DFT results

TaNbSi2 (R-3m)
functional: PBEsol
energy of formation: -0.17 eV/atom

AuSi₄Sb₂ (C2/m, No. 12)
functional: PET-OMAD-S (machine-learned potential)
volume: 21.0 Å³/atom

ZrTa₂SnSe₈ (P2/m, No. 10), [010] axis strained uniaxially by +1%
functional: SCAN+rVV10
remark: doubtful: the cells may differ in a second way, such as a distortion that only some of them made, so their differences needn't come from the stated change
energy relative to the unstrained cell: -0.257 meV/atom
uniaxial stress, positive in tension: 0.222 GPa

CdMgSTe (I-4m2), at 6 GPa
functional: HSE06
remark: doubtful: the average over energy may be far from the value at the Fermi level itself, and can even change the other way
density of states within about 0.2 eV of the Fermi level: 0.024 states/eV per atom

C₆H₁₄Fe₂N₄O₄Se₂ (P-1, No. 2)
functional: mTASK
computed smallest direct gap: 2.079 eV

MoCo (Pm-3m, No. 221), cell parameters taken from TiCo
functional: r²SCAN
mean distance to the nearest neighbour: 2.588 Å
mean distance from the Mo site to its 8 nearest neighbours: 2.588 Å

Ni₃Ge₄ (C2/m, No. 12)
functional: MACE-MPA-0 (machine-learned potential)
volume: 14.5 Å³/atom

BaAgBiTe₃ (P2₁/m, No. 11)
functional: PET-MAD-S 1.6 (machine-learned potential)
volume: 34.9 Å³/atom

BaCaBiBr (R-3m), -4.5% uniaxial strain along [1-100]
functional: TASK
hole mass (harmonic mean over directions): 1.350 m_e

Li₂Ba₂AsBi (Amm2, No. 38)
functional: HSE06
energy relative to the P-6m2 order: -0.858 meV/atom

C₁₄H₁₄N₄O₆ (P-1, No. 2)
functional: PBEsol+D3(BJ)
computed smallest direct gap: 1.756 eV

Ga₅H₉ (I4mm, No. 107)
functional: evGW0@r2SCAN
onset of strong absorption (10 per μm): 5.385 eV
reflectance at 589 nm: 9.573 %
refractive index at 589 nm: 1.896
extinction coefficient at 589 nm: 0.000
refractive index at 193 nm: 2.936
extinction coefficient at 193 nm: 0.705

HfGeN₂O (I4mm, No. 107)
functional: r²SCAN
bulk modulus: 159 GPa

ordered Sn₀.₅Ge₀.₅Se₀.₅Te₀.₅ (Pm, No. 6), ε_biax = +1.5% in the (001) plane
functional: rev-vdW-DF2
volume: 28.5 Å³/atom

SnHg2Zn3Se6 (C2)
functional: v2-sregTM
density of states within about 0.4 eV of the Fermi level: 0.157 states/eV per atom

SrCa₄MgO₆ (C2/m, No. 12)
functional: PBEsol
onset of strong absorption (10 per μm): 4.223 eV
reflectance at 589 nm: 11.82 %
refractive index at 589 nm: 2.048
extinction coefficient at 589 nm: 0.000
refractive index at 193 nm: 2.248
extinction coefficient at 193 nm: 0.716

NiRu7 (P-6m2)
functional: LDA
computed band gap: 0.00 eV

wurtzite magnesium selenide (P6₃mc, No. 186)
functional: HSE06
mean electron mass: 0.21 m_e

Co3PtPd (R3m), no spin
functional: AM05
density of states within about 0.4 eV of the Fermi level: 2.318 states/eV per atom

C3H6N8 (P-1), at 2 GPa
functional: rVV10
remark: doubtful: the cell isn't fully relaxed; without LO-TO splitting
top optical phonon: 3368 cm-1

LaCuO₃ (R-3c, No. 167), ε_biax = +1% in the (0001) plane
functional: optB86b-vdW
density of states within about 0.2 eV of the Fermi level: 0.279 states/eV per atom

LaCoGe (P4/nmm, No. 129)
functional: HSE06
net moment: 0.62 μB/atom

NbAu₂ (P6/mmm, No. 191)
functional: optB86b-vdW
energy of formation: -0.17 eV/atom

silver cyanide (AgCN) (R3m, No. 160), ε_biax = -1% in the (11-20) plane
functional: r2SCAN+D3(BJ)
remark: doubtful: it relaxed to a cell whose proportions differ from the given one's by over 8%
volume: 16.7 Å³/atom